In$_2$AgCsTe$_4$ in P3$_1$21, no. 152 was studied in DFT-r2SCAN, where its density ρ equals 5.41 g/cc, its energy relative to competing phases equals 84 meV per atom and its atomization energy per atom equals 2.76 eV/atom.

Re$_2$Mg$_2$Te$_5$ in R$\bar{3}$, no. 148 was studied in DFT-r2SCAN, where its density ρ equals 5.45 g/cc, its energy relative to competing phases equals 206 meV per atom and its atomization energy per atom equals 3.68 eV/atom.

Within DFT-PBEsol, Tm$_3$O$_4$F in R$\bar{3}$m, no. 166 is found to have a density ρ of 9.88 g/cc and an energy relative to competing phases of 48 meV per atom.

Within r2SCAN+rVV10, AlBe$_3$AgTe$_5$ in P1, no. 1 is found to have a density ρ of 5.26 g/cc, an energy relative to competing phases of 27 meV per atom and an atomization energy per atom of 3.52 eV/atom.

Within DFT-r2SCAN, MgMnNiAl in F-43m is found to have a density ρ of 4.89 g/cc, an energy relative to competing phases of 149 meV per atom, an atomization energy per atom of 3.49 eV/atom and a D(E$_F$) of 0.16 per eV per atom.

NiPbNa$_2$O$_4$ in P2/c, no. 13 was studied in r2SCAN+U, where its density ρ equals 6.58 g/cc and its energy relative to competing phases equals 14 meV per atom.

Within r2SCAN+U, WTi$_2$Fe$_5$O$_{12}$ in P1, no. 1 is found to have a density ρ of 5.76 g/cc.

Within r2SCAN+rVV10, WLi$_2$Se$_4$ in I$\bar{4}$, no. 82 is found to have a density ρ of 4.77 g/cc, an energy relative to competing phases of 151 meV per atom and an atomization energy per atom of 3.93 eV/atom.

Within r2SCAN+rVV10, SnTiRu$_2$ in P6$_3$/mmc, no. 194 is found to have a density ρ of 9.18 g/cc, an energy relative to competing phases of 483 meV per atom, an atomization energy per atom of 5.63 eV/atom and a D(E$_F$) of 0.99 per eV per atom.

OsRu$_2$Re$_3$B$_9$ in P6$_3$mc, no. 186 was studied in DFT-r2SCAN, where its density ρ equals 12.20 g/cc, its energy relative to competing phases equals 14 meV per atom, its atomization energy per atom equals 7.00 eV/atom and its D(E$_F$) equals 0.27 per eV per atom.

θ-Ni2Si in P63/mmc was studied in DFT-r2SCAN, where its density ρ equals 7.56 g/cc, its energy relative to competing phases equals 50 meV per atom, its atomization energy per atom equals 5.14 eV/atom and its D(E$_F$) equals 0.56 per eV per atom. In experiments on it, the density is 7.88 g/cm³ (θ, hexagonal, X-ray).

MgSi$_2$B$_6$ in R3m, no. 160 was studied in DFT-r2SCAN, where its density ρ equals 2.09 g/cc, its energy relative to competing phases equals 161 meV per atom and its atomization energy per atom equals 5.32 eV/atom.